First-principles data

HSE06 hybrid DFT run on rock-salt MgO, Fe substitutional on Mg (Fe(Mg)), charge +2, spin 2, about D4h symmetry, nucleus: Mg with 6 O at 2.06 to 2.16 Å, 4.25 Å from the atom with the most spin, mean of 2 alike (remark: the isotropic part lacks core polarization) finished: ²⁵Mg principal hyperfine coupling constant of smallest magnitude = -0.26 MHz, ²⁵Mg HFC principal component A_ii (middle in magnitude) = -0.26 MHz, ²⁵Mg principal hyperfine coupling constant of largest magnitude = -0.65 MHz